First-principles data

When Cu3Sn in R-3m is calculated with r²SCAN, the small-sphere absorption in water over the 400–700 nm range is 13 μm²/μm³ and the small-sphere absorption in water over the 700–1350 nm range is 2.8 μm²/μm³.
We ran r²SCAN on K$_6$Au$_2$HgO in C2/m and found that its small-sphere absorption in water over the 400–700 nm range is 18 μm²/μm³ and its small-sphere absorption in water over the 700–1350 nm range is 17 μm²/μm³.
When CaMnB$_4$ in Cmmm is calculated with r²SCAN, the small-sphere absorption in water over the 400–700 nm range is 12 μm²/μm³ and the small-sphere absorption in water over the 700–1350 nm range is 3.3 μm²/μm³.
We ran r²SCAN on Li$_7$Pb$_2$ in P$\bar{3}$m1 and found that its small-sphere absorption in water over the 400–700 nm range is 18 μm²/μm³ and its small-sphere absorption in water over the 700–1350 nm range is 7.0 μm²/μm³.
We ran r2SCAN+rVV10 on Y$_2$PCl$_2$ in P$\bar{3}$m1 and found that its small-sphere absorption in water over the 400–700 nm range is 12 μm²/μm³ and its small-sphere absorption in water over the 700–1350 nm range is 26 μm²/μm³.
We ran r²SCAN on La$_2$AuGa in Amm2 and found that its small-sphere absorption in water over the 400–700 nm range is 27 μm²/μm³ and its small-sphere absorption in water over the 700–1350 nm range is 6.0 μm²/μm³.
When Dy$_3$Sc$_2$S$_7$ in C2/m is calculated with r²SCAN, the small-sphere absorption in water over the 400–700 nm range is 1.7 μm²/μm³ and the small-sphere absorption in water over the 700–1350 nm range is 8.7 μm²/μm³.
When cerium arsenide in Fm$\bar{3}$m is calculated with r2SCAN+rVV10, the small-sphere absorption in water over the 400–700 nm range is 11 μm²/μm³ and the small-sphere absorption in water over the 700–1350 nm range is 3.5 μm²/μm³.
We ran r²SCAN on Ta2VMo6 in C2/m and found that its small-sphere absorption in water over the 400–700 nm range is 10 μm²/μm³ and its small-sphere absorption in water over the 700–1350 nm range is 3.7 μm²/μm³.
When Ta$_3$W in Cmmm is calculated with r²SCAN, the small-sphere absorption in water over the 400–700 nm range is 14 μm²/μm³ and the small-sphere absorption in water over the 700–1350 nm range is 5.8 μm²/μm³.
We ran r²SCAN on Ti2CrGa in P4/mmm and found that its small-sphere absorption in water over the 400–700 nm range is 8.2 μm²/μm³ and its small-sphere absorption in water over the 700–1350 nm range is 4.0 μm²/μm³.
When ThPSe in P4/nmm is calculated with r²SCAN, the small-sphere absorption in water over the 400–700 nm range is 9.5 μm²/μm³ and the small-sphere absorption in water over the 700–1350 nm range is 14 μm²/μm³.
We ran r²SCAN on TaV$_6$Mo$_5$ in Cmmm and found that its small-sphere absorption in water over the 400–700 nm range is 10 μm²/μm³ and its small-sphere absorption in water over the 700–1350 nm range is 4.3 μm²/μm³.
When La2NiCu3As4 in P-4m2 is calculated with r²SCAN, the small-sphere absorption in water over the 400–700 nm range is 16 μm²/μm³ and the small-sphere absorption in water over the 700–1350 nm range is 5.8 μm²/μm³.
We ran r²SCAN on ScMg$_4$Pd$_{15}$ in P4/mmm and found that its small-sphere absorption in water over the 400–700 nm range is 16 μm²/μm³ and its small-sphere absorption in water over the 700–1350 nm range is 6.4 μm²/μm³.
We ran r²SCAN on LaMgAuSn in F$\bar{4}$3m and found that its small-sphere absorption in water over the 400–700 nm range is 19 μm²/μm³ and its small-sphere absorption in water over the 700–1350 nm range is 4.9 μm²/μm³.
When Hf$_2$NbSn in P4/mmm is calculated with r²SCAN, the small-sphere absorption in water over the 400–700 nm range is 12 μm²/μm³ and the small-sphere absorption in water over the 700–1350 nm range is 4.9 μm²/μm³.
We ran r²SCAN on ScPt$_6$Sb in P4/mmm and found that its small-sphere absorption in water over the 400–700 nm range is 8.9 μm²/μm³ and its small-sphere absorption in water over the 700–1350 nm range is 3.0 μm²/μm³.
We ran r²SCAN on TmCd$_3$ in Cmcm and found that its small-sphere absorption in water over the 400–700 nm range is 18 μm²/μm³ and its small-sphere absorption in water over the 700–1350 nm range is 5.0 μm²/μm³.
When Nb$_6$ZnIn in Cmmm is calculated with r²SCAN, the small-sphere absorption in water over the 400–700 nm range is 11 μm²/μm³ and the small-sphere absorption in water over the 700–1350 nm range is 3.5 μm²/μm³.
We ran r2SCAN+rVV10 on K$_2$TlSeS in P2$_1$/m and found that its small-sphere absorption in water over the 400–700 nm range is 8.6 μm²/μm³ and its small-sphere absorption in water over the 700–1350 nm range is 14 μm²/μm³.
When Y$_3$Pd$_{12}$In in P4/mmm is calculated with r²SCAN, the small-sphere absorption in water over the 400–700 nm range is 11 μm²/μm³ and the small-sphere absorption in water over the 700–1350 nm range is 6.4 μm²/μm³.
When BaRh$_2$GeP in I4mm is calculated with r²SCAN, the small-sphere absorption in water over the 400–700 nm range is 18 μm²/μm³ and the small-sphere absorption in water over the 700–1350 nm range is 7.3 μm²/μm³.
When Hf$_3$Pt$_2$AuZn$_3$ in P$\bar{6}$2m is calculated with r²SCAN, the small-sphere absorption in water over the 400–700 nm range is 13 μm²/μm³ and the small-sphere absorption in water over the 700–1350 nm range is 5.6 μm²/μm³.